formula; symmetry; system; method; rough share of the projected density of states at the Fermi level (on Ta) [%]; rough share of the projected density of states at the Fermi level (on N) [%]; rough share of the projected density of states at the Fermi level (on Cu) [%]
Ta2N; P-3m1; random substitution of tantalum by copper, defect-to-lattice-site ratio 3.0:100, corresponding to 5% of the tantalum positions; r²SCAN on PBEsol geometries; 92; 6; 2